Simulation summary

According to r²SCAN+rVV10, a free-standing (111) film of 5 cation layers cut from monoclinic (P21/c) Hf0.5Zr0.5O2 (Hf and Zr in alternate planes, with 4 H2O taken up on each face per 49 Å² cell) (remark: not checked against measurements; sensitive to the arrangement of H) has a spacing between cation layers 1 and 2 (counted from the face with the higher vacuum level) of 2.830 Å, a spacing between cation layers 2 and 3 (counted from the face with the higher vacuum level) of 2.830 Å, a spacing between cation layers 3 and 4 (counted from the face with the higher vacuum level) of 2.829 Å and a spacing between cation layers 4 and 5 (counted from the face with the higher vacuum level) of 2.832 Å. At the r²SCAN+rVV10 level, a free-standing (112)-oriented anatase TiO2 film (I41/amd, 6 cation layers thick) (with 1 HCl taken up on each face per 29 Å² cell) (remark: not checked against measurements) shows a spacing between cation layers 1 and 2 (counted from the surface, mean of both faces) of 2.294 Å, a spacing between cation layers 2 and 3 (counted from the surface, mean of both faces) of 2.335 Å and a spacing between cation layers 3 and 4 (counted from the surface, mean of both faces) of 2.320 Å. At the r²SCAN+rVV10 level, a polar o-phase (Pca21) HfO2 (011) film with 6 layers of metal ions and vacuum on both sides (polar axis c, 1×2 cell, with 1 × (O²⁻ added on the positive face and O²⁻ taken off on the negative face) per 74 Å² cell) (remark: not checked against measurements) shows a spacing between cation layers 1 and 2 (counted from the polarization's positive face) of 1.473 Å, a spacing between cation layers 2 and 3 (counted from the polarization's positive face) of 1.904 Å, a spacing between cation layers 3 and 4 (counted from the polarization's positive face) of 1.723 Å, a spacing between cation layers 4 and 5 (counted from the polarization's positive face) of 1.866 Å and a spacing between cation layers 5 and 6 (counted from the polarization's positive face) of 1.590 Å. At the r²SCAN+rVV10 level, a freestanding ZrO2 membrane with (010) faces and 6 cation layers, derived from the monoclinic P21/c polymorph (in-plane lattice relaxed, with areas as cut, bare) (remark: not checked against measurements) shows a spacing between cation layers 1 and 2 (counted from the surface, mean of both faces) of 2.439 Å, a spacing between cation layers 2 and 3 (counted from the surface, mean of both faces) of 2.686 Å and a spacing between cation layers 3 and 4 (counted from the surface, mean of both faces) of 2.620 Å. At the r²SCAN+rVV10 level, a freestanding (100)-oriented film of rocksalt AlN (Fm-3m, 9 cation layers thick) (bare) (remark: not checked against measurements) shows a spacing between cation layers 1 and 2 (counted from the surface, mean of both faces) of 1.981 Å, a spacing between cation layers 2 and 3 (counted from the surface, mean of both faces) of 2.024 Å, a spacing between cation layers 3 and 4 (counted from the surface, mean of both faces) of 2.015 Å and a spacing between cation layers 4 and 5 (counted from the surface, mean of both faces) of 2.016 Å. At the r²SCAN+rVV10 level, the 7-cation-layer rutile (P42/mnm) GeO2(101) slab in vacuum (bare) (remark: not checked against measurements) shows a spacing between cation layers 1 and 2 (counted from the surface, mean of both faces) of 2.407 Å, a spacing between cation layers 2 and 3 (counted from the surface, mean of both faces) of 2.417 Å and a spacing between cation layers 3 and 4 (counted from the surface, mean of both faces) of 2.406 Å. At the r²SCAN+rVV10 level, a free-standing (110) film of 10 cation layers cut from rock salt (Fm-3m) MgO (bare) (remark: not checked against measurements) shows a spacing between cation layers 1 and 2 (counted from the surface, mean of both faces) of 1.283 Å, a spacing between cation layers 2 and 3 (counted from the surface, mean of both faces) of 1.578 Å, a spacing between cation layers 3 and 4 (counted from the surface, mean of both faces) of 1.445 Å, a spacing between cation layers 4 and 5 (counted from the surface, mean of both faces) of 1.499 Å and a spacing between cation layers 5 and 6 (counted from the surface, mean of both faces) of 1.470 Å.